Task: estimate the MACE-MPA-0 (machine-learned potential) result for ThCuSbO (space group P4/nmm, No. 129).
Answer: lowest optical phonon at the zone centre (negative if imaginary) 51.98 cm⁻¹

Task: estimate the DFT (r2SCAN) result for MgLaNi₄ (space group F-43m, No. 216) (under biaxial strain of -1.5% in the (001) plane).
Answer: volume 14.6 Å³ per atom

Task: estimate the DFT-PBEsol result for Cu2GeAs2 (space group I-42d).
Answer: reflectance at 589 nm 54.99 %, refractive index at 589 nm 5.206, extinction coefficient at 589 nm 2.784, refractive index at 193 nm 1.303 and extinction coefficient at 193 nm 2.502

Task: estimate the r2SCAN+rVV10 result for Hf₄TiSe₅Te₅ (space group P3m1, No. 156) (-1.5% uniaxial strain parallel to [1-100]).
Answer: mean transverse strain 0.370 %

Q: What does revM06 give for Cd₄ZnSeTe₄ (space group Cm, No. 8)?
A: The calculated band gap is 2.91 eV.

Task: estimate the GLLB-SC result for CaGa₄O₇ (space group C2/c, No. 15) (under uniaxial strain of +1.5% in the [010] direction, other dimensions fixed) (remark: doubtful).
Answer: hole mass (harmonic mean over directions) 2.109 m_e

Measurements on unstrained Ti2AlC (MAX phase, P63/mmc) find a band gap of 0 eV (a metal, no gap).
Task: estimate the hybrid DFT (HSE06) result for 211 MAX phase Ti₂AlC (-3% uniaxial strain parallel to [1-100]).
Answer: calculated band gap 0.00 eV

Q: What does DFT (LDA) give for HfAu₂ (space group I4/mmm, No. 139)?
A: The density of states within about 0.2 eV of the Fermi level is 0.507 states/eV per atom and the mean Fermi velocity is 3.060 10⁵ m/s.